Simulation summary

formula, case, method, remark, result
a-InZnO (In:Zn = 5:1), "O atom (bonded to 3 In and 1 Zn at 2.07 to 2.46 Å), quenched, defect-free, sample ID 3", r2SCAN meta-GGA, "such values missed their lab check; a learned potential made the glass; the sign means little, as η is near 1", electric quadrupole coupling constant C_Q of the O-17 nucleus -3.08 MHz; asymmetry parameter of the nuclear quadrupole interaction 0.96
the reaction CH3CH2I* → CH3CHI* + H* on Ru(0001) precovered with 1.3 hfac per nm², "1.59 nm² cell, hfac: hexafluoroacetylacetonate", r²SCAN+rVV10//rev-vdW-DF2, "the same calculation in rev-vdW-DF2 missed its lab check on clean surfaces' barriers; any barrier to entering the layer is left out; only an estimate, as no saddle converged; further bonds break past the saddle", "E_a,app (from the gas-phase reactant) -1.28 eV"